Computed values

PET-MAD-S 1.6 (machine-learned potential) run on orthorhombic NbMo₂ReS₈ (space group Pmm2), P_S center (next to 1 Mo and 2 Re), 1 out of 16 (remark: doubtful: it includes the strain energy of another functional's geometry) finished: substitution energy = 0.7 eV
DFT (LDA) run on hexagonal Ni₃Sn, Li_Ni center, 1 out of 18 (remark: doubtful: it includes the strain energy of another functional's geometry) finished: substitution energy = -0.2 eV
r2SCAN+rVV10 run on Sc4CuC2Sb (space group P-6m2), Sn substituting for Sb, 1 in 4 (remark: doubtful: the cells may differ in a second way, such as a distortion that only some of them made, so their differences needn't come from the stated change) finished: substitution energy = 0.2 eV
DFT-PBEsol run on orthorhombic Ta₄Cr₃ (space group Cmmm), vanadium substituting for tantalum (15-fold site), 1 out of 16 finished: substitution energy = 0.6 eV
DFT-PBEsol run on trigonal Sr₉Sn₃O₂ (space group P-3m1), Sb_Sn center (site 2 of 2), 1 out of 6 finished: substitution energy = -0.3 eV
DFT-PBEsol run on tetragonal Ti₄CrGa₃ (space group I4/mmm), vanadium substituting for titanium, 1 out of 16 finished: substitution energy = 0.7 eV
hybrid DFT (HSE06) run on tetragonal Ta₂Si (space group I4/mcm), Pb_Si center, 1 out of 8 finished: substitution energy = 4.7 eV
r2SCAN+D3(BJ)-ATM run on monoclinic Cu₂B₂S₃Se (space group C2), Pd_Cu center, 1 out of 8 finished: substitution energy = 0.9 eV
PET-OMAD-S (machine-learned potential) run on rhombohedral Pb₃SnO₆ (space group R-3), Bi_Sn center, 1 out of 4 finished: substitution energy = 2.1 eV
DFT (r2SCAN) run on hexagonal Ru₃Ir (space group P6₃/mmc), Fe_Ru center, 1 out of 18 finished: substitution energy = 0.2 eV
DFT (LDA) run on orthorhombic CaV₃Sb₄ (space group Fmmm), Sn_Sb center (6-fold site), 1 out of 16 (remark: doubtful: it includes the strain energy of another functional's geometry) finished: substitution energy = -0.1 eV
r2SCAN+rVV10+SOC run on tetragonal Co₂HfSi₂ (space group I4/mmm), La_Hf center, 1 out of 5 finished: substitution energy = 1.0 eV
hybrid DFT (HSE06) run on HgZn2S3 (space group R3m), Cu substituting for Zn (site 1 of 2), 1 in 8 (remark: doubtful: it includes the strain energy of another functional's geometry) finished: substitution energy = 2.1 eV
mBEEF run on hexagonal Ti₅Ta (space group P-62m), Hf_Ta center, 1 out of 6 (remark: doubtful: it includes the strain energy of another functional's geometry) finished: substitution energy = -0.2 eV
hybrid DFT (HSE06) run on V (space group Im-3m), Sb substituting for V, 1 in 32 (remark: doubtful: it includes the strain energy of another functional's geometry) finished: substitution energy = -1.6 eV
rVV10 run on monoclinic Sn₅S₆Se₄ (space group Cm), Cl_Se center (site 3 of 4), 1 out of 8 (remark: doubtful: it relaxed to a cell whose proportions differ from the given one's by over 8%) finished: substitution energy = -1.1 eV
MACE-MPA-0 (machine-learned potential) run on trigonal Zr₂O (space group P-3m1), C_O center, 1 out of 9 finished: substitution energy = 3.0 eV
MACE-MPA-0 (machine-learned potential) run on tetragonal ScRh₂Si₂ (space group I4/mmm), Pt_Rh center, 1 out of 10 finished: substitution energy = 0.2 eV
hybrid DFT (HSE06) run on trigonal Pd₂Ge (space group P31m), Ag_Ge center (site 2 of 2), 1 out of 9 (remark: doubtful) finished: substitution energy = 2.0 eV
AM05 run on Ag2HgGeTe4 (space group I-4), Pt substituting for Ag (site 1 of 2), 1 in 8 finished: substitution energy = 0.4 eV
DFT-PBEsol run on ZrTiSnS₆, Br_S center (site 1 of 2) in a sheet, 1 out of 24 finished: substitution energy = -0.7 eV
hybrid DFT (HSE06) run on hexagonal LaPt₆Ga₄ (space group P-6m2), Si_Ga center (9-fold site), 1 out of 12 finished: substitution energy = -0.4 eV
MACE-MPA-0 (machine-learned potential) run on C15 LaRh2 (space group Fd-3m), Au substituting for Rh, 1 in 16 finished: substitution energy = -0.1 eV
DFT-PBEsol run on trigonal Pd₁₃Al₉ (space group P-3m1), Pt_Pd center (site 1 of 4), 1 out of 26 finished: substitution energy = 0.0 eV